Computed values

Task: estimate the r2SCAN meta-GGA result for Co3SnSi2 (space group P1, no. 1).
Answer: net magnetization 0.0 μ_B/atom